{"formula": "Ca2Br3F", "sg": "Pn-3m", "xc": "r²SCAN+D3(BJ)-ATM", "formation energy [eV per atom]": -2.64}
{"formula": "PbSnSeS", "sg": "Pmm2", "case": "+2% biaxial strain in the (100) plane", "xc": "r²SCAN+rVV10+SOC", "volume [Å³ per atom]": 27.4}
{"formula": "CdSn₂Pb₂Te₅", "sg": "P3m1, trigonal", "xc": "SevenNet-l3i5 (machine-learned potential)", "remark": "without LO-TO splitting", "highest zone-center phonon [cm⁻¹]": 152}
{"formula": "Pb4SnS4Se", "sg": "R-3m", "case": "+2% biaxial strain in the (0001) plane", "xc": "DFT-r2SCAN", "strain normal to the (0001) plane [%]": -2.078}
{"formula": "AlInSTe", "sg": "Pm, monoclinic", "case": "-0.5% (001) biaxial strain", "xc": "PET-OMAD-S+D3(BJ) (machine-learned potential)", "remark": "doubtful: it relaxed to a cell whose proportions differ from the given one's by over 8%", "volume [Å³ per atom]": 23.3}
{"formula": "KLiCdS2", "sg": "P3m1", "xc": "PBEsol+D3(BJ)", "hole mass (harmonic mean over directions) [m_e]": 0.624}
{"formula": "Nb₄Si₃GeSe₄", "sg": "I-42m, tetragonal", "xc": "DFT-r2SCAN", "remark": "doubtful: it includes the strain energy of another functional's geometry", "energy of mixing from NbSiSe and NbGeSe in the P4/nmm structure [meV/atom]": -4.500}
{"formula": "Li2CdGeSe2S2", "sg": "P1", "xc": "DFT-r2SCAN", "volume [Å³ per atom]": 23.2}
{"formula": "Cd₂YSbO₆", "sg": "R3, rhombohedral", "xc": "MACE-MPA-0 (machine-learned potential)", "formation energy [eV per atom]": -2.01}
{"formula": "SrPbTeO6", "sg": "P312", "xc": "DFT-PBEsol", "elastic Debye temperature [K]": 332.9}
{"formula": "TaNO", "sg": "I41md", "case": "-0.75% biaxial strain in the (001) plane", "xc": "PET-OMAD-S (machine-learned potential)", "energy relative to the unstrained cell [meV/atom]": 1.538, "mean in-plane stress, positive in tension [GPa]": -2.527}
{"formula": "KTaO₃ (potassium tantalum oxide)", "sg": "Pm-3m, cubic", "experiment": "band gap 3.5 eV (perovskite)", "xc": "HSEsol", "computed band gap [eV]": 3.54}
{"formula": "Hf₂N₂S", "sg": "P-3m1, trigonal", "xc": "DFT-PBEsol", "elastic constant C33 [GPa]": 281.5, "elastic constant C44 [GPa]": 103.4, "Poisson's ratio (Hill average)": 0.290, "longitudinal speed of sound in a polycrystal [km/s]": 5.474, "transverse speed of sound in a polycrystal [km/s]": 2.976, "elastic Debye temperature [K]": 411.3}
{"formula": "In₄Sb₂S₃", "sg": "P-3m1, trigonal", "xc": "r²SCAN+D3(BJ)", "formation energy [eV per atom]": -0.38}
{"formula": "Sc2TiInN", "sg": "P4/mmm", "xc": "optB88-vdW", "density of states within about 0.4 eV of the Fermi level [states/eV per atom]": 0.722}
{"formula": "PdFe₂Mn", "sg": "I4/mmm, tetragonal", "xc": "DFT-PBEsol", "remark": "not the ground state", "magnetic moment [μB per atom]": 2.22}
{"formula": "ZnNiMg₂", "sg": "Fm-3m, cubic", "xc": "PET-OMat-S (machine-learned potential)", "volume [Å³ per atom]": 15.7}
{"formula": "SrNaAt₃", "sg": "P6₃/mmc, hexagonal", "case": "under 3 GPa", "xc": "GAM", "lowest optical phonon at the zone centre (negative if imaginary) [cm⁻¹]": -58.06, "mean electronic relative permittivity": 4.135, "long-wavelength refractive index (mean over directions)": 2.034, "birefringence (extraordinary less ordinary index)": -0.094}
{"formula": "In₂Al₂PAsSb₂", "sg": "Fmm2, orthorhombic", "case": "uniaxially strained by -2% along [100]", "xc": "PET-OMat-S (machine-learned potential)", "remark": "without LO-TO splitting", "highest zone-center phonon [cm⁻¹]": 363}
{"formula": "V₂B₃", "sg": "Cmcm, orthorhombic", "case": "(001) plane strained biaxially by +2%, remaining dimensions unchanged", "xc": "DFT-r2SCAN", "lowest optical phonon at the zone centre (negative if imaginary) [cm⁻¹]": 177.8}
{"formula": "HgCs₂GeSe₄", "sg": "I-42m, tetragonal", "case": "-3.6% [110] uniaxial strain, lateral dimensions fixed", "xc": "DFT-r2SCAN", "remark": "without LO-TO splitting", "highest zone-center phonon [cm⁻¹]": 268}
{"formula": "Sn₂Cu₂Ni", "sg": "P-6m2, hexagonal", "xc": "PET-OMat-S (machine-learned potential)", "shear modulus (Hill average) [GPa]": 45.33, "Young's modulus (Hill average) [GPa]": 118.9, "elastic constant C11 [GPa]": 168.9, "elastic constant C12 [GPa]": 91.29, "elastic constant C13 [GPa]": 53.44, "elastic constant C33 [GPa]": 209.4}
{"formula": "CrTi₂", "sg": "Cmcm, orthorhombic", "case": "under 8 GPa", "xc": "DFT-HSE06", "volume [Å³ per atom]": 14.3}
{"formula": "AlGa₃N₄", "sg": "R3m, rhombohedral", "case": "uniaxially strained by -1.6% along [11-20]", "xc": "DFT-HSE06", "volume [Å³ per atom]": 11.0}
{"formula": "Li2SrPbSb2", "sg": "P-3m1", "xc": "DFT-HSE06", "computed smallest direct gap [eV]": 1.259, "median energy of the optical transitions [eV]": 2.456}
{"formula": "InAlO₂", "sg": "I4mm, tetragonal", "xc": "HLE17", "electron effective mass [electron masses]": 0.31}
{"formula": "GeSi₃C₃Sn", "sg": "Cm, monoclinic", "xc": "DFT-r2SCAN", "lattice constant a [Å]": 6.789, "lattice constant b [Å]": 6.870, "lattice constant c [Å]": 5.768, "density [g/cm³]": 4.671, "mean distance to the nearest neighbour [Å]": 1.999, "β of the conventional cell [°]": 124.5}
{"formula": "VGeAs", "sg": "I4mm, tetragonal", "xc": "DFT-r2SCAN", "lowest optical phonon at the zone centre (negative if imaginary) [cm⁻¹]": 159.5}
{"formula": "CoSrO₆Br", "sg": "P312, trigonal", "case": "uniaxially strained by -1% along [0001]", "xc": "DFT-r2SCAN", "lowest optical phonon at the zone centre (negative if imaginary) [cm⁻¹]": 130.6, "mean electronic relative permittivity": 5.123, "long-wavelength refractive index (mean over directions)": 2.263}
{"formula": "In₄RbI₅", "sg": "I4/m, tetragonal", "case": "+1.5% (001) biaxial strain", "xc": "PET-OMAD-S (machine-learned potential)", "volume [Å³ per atom]": 42.0}
{"formula": "PtSn₃S₆Se₂", "sg": "P3m1, trigonal", "xc": "rVV10", "lowest optical phonon at the zone centre (negative if imaginary) [cm⁻¹]": 16.72}
{"formula": "AlTi₂TaB₈", "sg": "P6/mmm, hexagonal", "xc": "DFT-r2SCAN", "density of states within about 0.4 eV of the Fermi level [states/eV per atom]": 0.201}